formula, space group, method, result
Rb₂Li₃InTe₄, C222, DFT (PBE), computed least direct gap 1.48 eV
Li₃Al₃Sb₂As₂, F-43m, HSE06 hybrid DFT, computed least direct gap 0.59 eV
Li₂MgTa₂O₇, Cm, r2SCAN meta-GGA, bulk modulus 121 GPa
Ca₂LaH₇, P3m1, r2SCANh, volume 12.5 Å³/atom
AcBiTe, Pnma, r2SCAN meta-GGA, computed band gap 0.71 eV
Ba2Cu4Th3S10, Fmm2, r2SCAN meta-GGA, formation energy -1.70 eV/atom
Li₇Ag₅Se₆, P1, r2SCAN meta-GGA, net magnetic moment 0.00 μB/atom
MgMnS₃, Fddd, r2SCAN+rVV10, formation energy -1.01 eV/atom
Rb₂TaIBr₆, Fd-3m, HSE06 hybrid DFT, computed least direct gap 3.20 eV
CsBSe₃, P2₁/c, r2SCAN+rVV10, bulk modulus 18 GPa
Mn₃NiBi₃, R3m, r2SCAN meta-GGA, formation energy -0.07 eV/atom
AcAuSn, F-43m, r2SCAN meta-GGA, density 9.79 g/cm³; energy above competing phases 56 meV/atom; cohesive energy 4.26 eV/atom; states at Fermi level 0.02 per eV per atom